According to r2SCAN+rVV10, Hf2Zr4AgHg (Pmmm) has a formation energy of -0.1 eV/atom.

At the r2SCAN level, the (301) skutterudite-type NiP3 surface (spin-restricted) shows a surface energy of 1.0 J/m2.

At the r2SCAN+rVV10 level, CsTh2AsP2 (P-3m1) shows a volume of 31 Å³/atom.

At the r2SCAN+rVV10 level, HgSe (C2/c) shows a mean surface energy of the equilibrium shape of 0.29 J/m², a flatness of the equilibrium shape of 1.07, an elongation of the equilibrium shape of 1.13 and a formation energy of a 5 nm particle of -0.149 eV per atom.